[r2SCAN molecular dynamics] AlSb (space group F-43m), recoiling Sb atom, bonded to 4 Al, 144-atom cell at 0 K, kicked about 3° off [-1-1-1], 3° from pointing at a bonded neighbour, on a line that passes 0.1 Å from the Al atom 2.7 Å ahead (remark: not checked against measurements; the damage lies in a narrow window, as a stronger kick left none; from the kinematics of one head-on collision with a free atom): E_min of H ions to transfer E_d (any surviving defect) = 319 eV, E_min of He ions to transfer E_d (any surviving defect) = 84.4 eV, E_min of B ions to transfer E_d (any surviving defect) = 34.7 eV, E_min of F ions to transfer E_d (any surviving defect) = 22.3 eV, E_min of Ar ions to transfer E_d (any surviving defect) = 14.0 eV, E_min of As ions to transfer E_d (any surviving defect) = 11.0 eV